Calculated properties

r²SCAN run on Cu3Au-type PtCu3, (1 1 1) surface, thickness t = 6.5 Å finished: theoretical band-gap energy = 0.00 eV; vs experimental value: bulk PtCu3 (ordered L1_2, Pm-3m): band gap = 0 eV (metallic, no gap)